First-principles data

formula	system	functional	remark	result
amorphous Ru50Ti50 with one Ti atom replaced by V	mean across local environments, one per site	r2SCAN	not checked against measurements; a learned potential made the glass; only 1 site gave a value	substitutional energy with respect to bulk vanadium and bulk titanium 0.53 eV
Nb in place of one Co atom 0.1 Å below the Co/Si-terminated CoSi(100) surface	-	BEEF-vdW on rescaled rev-vdW-DF2 geometries	the same calculation in rev-vdW-DF2 missed its lab check on pure metals; the clean slab may be magnetic	E_f(Nb_Co) vs. solid Nb and FM bulk Co 0.96 eV
In_Zr substitutional defect in amorphous Ni50Zr50	mean across local environments, one per site	PBEsol on r2SCAN geometries	not checked against measurements; a learned potential made the glass; only 2 sites gave a value	substitutional energy with respect to bulk indium and bulk zirconium -0.14 eV
Pt substituting for one Ni atom at a depth of 3.3 Å in Ni/Si-terminated NiSi(010)	unit cell with b < a < c	BEEF-vdW on rescaled rev-vdW-DF2 geometries	the same calculation in rev-vdW-DF2 missed its lab check on pure metals	E_f(Pt_Ni) vs. solid Pt and FM bulk Ni -0.14 eV; energy of segregation from the corresponding site 5.0 Å deep to this site (negative if favorable) -0.01 eV
Mg_Ta substitutional defect in amorphous Ir45Ta55	mean across local environments, one per site	RPBE on r2SCAN geometries	not checked against measurements; a learned potential made the glass; only 2 sites gave a value	substitutional energy with respect to bulk magnesium and bulk tantalum 0.92 eV
I in place of one Si atom 2.7 Å below the Si-terminated hexagonal MoSi2(10-11) surface	-	BEEF-vdW on rescaled rev-vdW-DF2 geometries	the same calculation in rev-vdW-DF2 missed its lab check on pure metals; metastable, as a structure with a displaced host atom lies over 1 eV lower	substitution energy of I for Si (I referenced to gas-phase HI minus ½ H2, Si to solid Si) 4.14 eV; energy of segregation from the corresponding site 4.5 Å deep to this site (negative if favorable) -0.57 eV
one Rh dopant at a first-layer Ir lattice site of the Ir(100) slab	-	r2SCAN+rVV10 on rescaled rev-vdW-DF2 geometries	the same calculation in rev-vdW-DF2 missed its lab check on pure metals; the real surface reconstructs, unlike this one	E_f(Rh_Ir) with respect to solid Rh and Ir -0.30 eV; energy of segregation from the corresponding site 3.8 Å deep to this site (negative if favorable) -0.20 eV
Cu(110) with one Cu atom 3.7 Å below the surface replaced by Nb	-	BEEF-vdW on rescaled rev-vdW-DF2 geometries	the same calculation in rev-vdW-DF2 missed its lab check on pure metals	E_f(Nb_Cu) with respect to solid Nb and Cu 1.21 eV
P_Mo substitutional defect in amorphous Mo2C	mean across local environments, one per site	RPBE on r2SCAN geometries	not checked against measurements; a learned potential made the glass	substitutional energy with respect to bulk phosphorus and bulk molybdenum -0.30 eV
W_Ru substitutional defect in amorphous Ru46W28N26	mean across local environments, one per site	RPBE on r2SCAN geometries	not checked against measurements; a learned potential made the glass; only 2 sites gave a value	substitutional energy with respect to bulk tungsten and bulk ruthenium -0.46 eV
Y_Ru substitutional defect in amorphous Ru50Zr50	mean across local environments, one per site	r2SCAN	not checked against measurements; a learned potential made the glass	substitutional energy with respect to bulk yttrium and bulk ruthenium 1.50 eV
Sc in place of one Pd atom in the top plane of the Pd(100) surface	-	RPBE on rescaled rev-vdW-DF2 geometries	the same calculation in rev-vdW-DF2 missed its lab check on pure metals	E_f(Sc_Pd) with respect to solid Sc and Pd -3.15 eV; energy of segregation from the corresponding site 3.9 Å deep to this site (negative if favorable) 0.46 eV
La_W substitutional defect in amorphous Ni55W45	mean across local environments, one per site	PBEsol on r2SCAN geometries	not checked against measurements; a learned potential made the glass; only 1 site gave a value	substitutional energy with respect to bulk lanthanum and bulk tungsten 1.29 eV
one Mo-for-Al substitution 2.9 Å deep in NiAl(100) with Al termination	-	r2SCAN+rVV10 on rescaled rev-vdW-DF2 geometries	the same calculation in rev-vdW-DF2 missed its lab check on pure metals; the clean slab may be magnetic	E_f(Mo_Al) with respect to solid Mo and Al 2.42 eV
Na_W substitutional defect in amorphous W39Si23N38	mean across local environments, one per site	PBEsol on r2SCAN geometries	not checked against measurements; a learned potential made the glass	substitutional energy with respect to bulk sodium and bulk tungsten 0.96 eV
Sc in place of one Mo atom 1.4 Å below the Mo(100) surface	-	RPBE on rescaled rev-vdW-DF2 geometries	the same calculation in rev-vdW-DF2 missed its lab check on pure metals	E_f(Sc_Mo) with respect to solid Sc and Mo 0.33 eV; energy of segregation from the corresponding site 4.6 Å deep to this site (negative if favorable) -0.15 eV